Simulation summary

We ran r2SCAN on the (111) surface of Fe13Si2 (P-1) and found that its surface energy is 2.49 J/m2.

We ran r2SCAN+rVV10 on the (210) facet of cubic InNiSb (No. 216) (spin polarisation off) and found that its surface energy is 0.95 J/m2.

When the (11-1) facet of monoclinic N6Zn (No. 5) is calculated with r2SCAN, the surface energy is 0.34 J/m2.

We ran r2SCAN+rVV10 on the (110) facet of inverse spinel O4SnZn2 (No. 74) and found that its surface energy is 1.40 J/m2.

When the (100) surface of LiSr4B3N6 (Im-3m) is calculated with r2SCAN+rVV10, the surface energy is 1.25 J/m2.

We ran r2SCAN+rVV10 on the (211) facet of cubic In7Te (No. 225) and found that its surface energy is 0.44 J/m2.

When the (100) facet of orthorhombic Ba3GeO4 (No. 31) is calculated with r2SCAN, the surface energy is 0.29 J/m2.

We ran r2SCAN on the (001) surface of Ga2AlAsSe3 (Cm) (remark: may be polar) and found that its surface energy is 0.55 J/m2.

When the (010) facet of orthorhombic GeLa2P (No. 63) is calculated with r2SCAN, the surface energy is 0.73 J/m2.

We ran r2SCAN+rVV10 on the (112) facet of tetragonal F4O2OsRb2 (No. 139) and found that its surface energy is 0.25 J/m2.

We ran r2SCAN on the (10-14) facet of rhombohedral C3NTa6 (No. 146) and found that its surface energy is 2.91 J/m2.

When the (10-17) facet of rhombohedral Bi2GeS4 (No. 160) is calculated with r2SCAN+rVV10, the surface energy is 0.45 J/m2.

When the (01-1) surface of Sb3SiSe6 (R3) is calculated with r2SCAN (remark: perhaps lowered by a distortion), the surface energy is 0.14 J/m2.

When the (0001) facet of rhombohedral GaNi3Sc4 (No. 166) (spin polarisation off) is calculated with r2SCAN, the surface energy is 1.54 J/m2.

When the (20-21) facet of hexagonal SrZn5 (No. 191) is calculated with r2SCAN, the surface energy is 0.93 J/m2.

When the (112) facet of tetragonal Au2Mg7Pt2 (No. 139) is calculated with r2SCAN, the surface energy is 0.98 J/m2.

When the (118) facet of tetragonal As2InPd7 (No. 139) is calculated with r2SCAN+rVV10, the surface energy is 1.40 J/m2.

We ran r2SCAN on the (210) facet of cubic ordered Mg0.25Hg0.75Se (No. 215) and found that its surface energy is 0.25 J/m2.

When the (10-14) facet of O3-type CrKO2 is calculated with r2SCAN+U, the surface energy is 0.69 J/m2.

We ran r2SCAN on the (11-26) facet of rhombohedral Ru4SiTi3 (No. 166) and found that its surface energy is 3.06 J/m2.

We ran r2SCAN on the (21-31) facet of rhombohedral CrO6Y3 (No. 148) (remark: may be polar) and found that its surface energy is 1.41 J/m2.

We ran r2SCAN on the (010) facet of orthorhombic Ag3CaGa2 (No. 65) and found that its surface energy is 0.93 J/m2.

When the (131) surface of Nd2Rh4Sn3 (Cmce) is calculated with r2SCAN, the surface energy is 1.25 J/m2.

When the (001) surface of Ti2ZnAl (P4/mmm) is calculated with r2SCAN, the surface energy is 2.24 J/m2.

When the (150) surface of MgGaF5 (C2221) is calculated with r2SCAN, the surface energy is 0.78 J/m2.

When the (116) surface of ScTi2Al5 (I4/mmm) is calculated with r2SCAN, the surface energy is 1.68 J/m2.

When the (110) facet of cubic HfNaO6SbSr (No. 216) is calculated with r2SCAN, the surface energy is 1.52 J/m2.

We ran r2SCAN on the (110) facet of triclinic N10ScTi9 (No. 2) and found that its surface energy is 1.46 J/m2.

When the (101) facet of orthorhombic C2HoW (No. 62) is calculated with r2SCAN, the surface energy is 2.03 J/m2.

We ran r2SCAN on the (21-30) surface of GaSiO3 (P-31m) and found that its surface energy is 0.93 J/m2.

When the (01-11) facet of trigonal Li3P2Tb (No. 164) is calculated with r2SCAN, the surface energy is 0.74 J/m2.

We ran r2SCAN+rVV10 on the (131) facet of orthorhombic Ga3Zr2 (No. 43) and found that its surface energy is 2.05 J/m2.